Simulation summary

[DFT (PBEsol)] MgCdZnO3 (P3m1), +1% biaxial strain in the (0001) plane, other dimensions held: energy relative to the unstrained cell = 1.993 meV/atom, mean in-plane stress, positive in tension = 2.394 GPa
[DFT (PBEsol)] Fe7Co5Ni2 (P2/m), +2% biaxial strain in the (001) plane, other dimensions held (remark: doubtful): energy relative to the unstrained cell = 12.00 meV/atom
[rSCAN] CuAu-type CuInSe2, (001) biaxial strain, ε = +2%: energy relative to the unstrained cell = 3.597 meV/atom, mean in-plane stress, positive in tension = 1.254 GPa
[GFN1-xTB (tight binding)] Mo1 S2 Se2 W1 (Pm), uniaxial strain ∥ [100]: +3%: energy relative to the unstrained cell = 7.419 meV/atom, uniaxial stress, positive in tension = 4.271 GPa
[DFT (PBE)] ordered Ta0.5Nb0.5N (Ama2), (100) biaxial strain, ε = +0.8%: energy relative to the unstrained cell = 3.104 meV/atom, mean in-plane stress, positive in tension = 5.839 GPa
[DFT (PBEsol)] B1 LiCl, uniaxial [001] strain of +1.6%, laterally clamped: energy relative to the unstrained cell = 0.610 meV/atom, uniaxial stress, positive in tension = 0.936 GPa
[PET-MAD-S 1.6 (machine-learned potential)] Ti3Nb2N5 (R-3m), -1.2% biaxial strain in the (10-10) plane: energy relative to the unstrained cell = 3.511 meV/atom, mean in-plane stress, positive in tension = -4.784 GPa
[rigid-ion Morse (force field)] MgZn2O3 (P3m1), +3% biaxial strain in the (10-10) plane: energy relative to the unstrained cell = 9.699 meV/atom, mean in-plane stress, positive in tension = 4.486 GPa
[optB88-vdW] Pb1 Sn1 Te2 (Pmma), (001) biaxial strain, ε = -0.5%: energy relative to the unstrained cell = 0.228 meV/atom, mean in-plane stress, positive in tension = -0.265 GPa
[PET-OMat-S (machine-learned potential)] Fe1 Ge1 O3 (C2/c), (001) biaxial strain, ε = +1.5% (remark: doubtful: it relaxed to a cell whose proportions differ from the given one's by over 8%): energy relative to the unstrained cell = 2.190 meV/atom, mean in-plane stress, positive in tension = 1.848 GPa
[DFT-LDA] Bi2 Se2 Te1, sheet, biaxially strained in plane by -1.6%: energy relative to the unstrained cell = 4.153 meV/atom, mean in-plane stress, positive in tension = -1.384 N/m
[DFT (PBEsol)] Al5 Cu2 Ni3 (P4/mmm), uniaxial strain ∥ [110]: +3% (remark: doubtful): energy relative to the unstrained cell = 5.768 meV/atom